Calculated properties

When an O vacancy near the interface of a-Al2O3 on In2O3(001) in the bixbyite (Ia-3) structure (3-coordinated site (all Al) in amorphous Al2O3, 1.9 Å away from interface 1) is calculated with TASK (remark: one site in one model; one charge is only metastable; includes a wider rearrangement of the stack; not converged with the cell's size; a lower structure may be missing; the same calculation in HSE06 missed its lab check), the charge-transition level (+2/0) above the valence band edge of bixbyite In2O3 is 3.93 eV.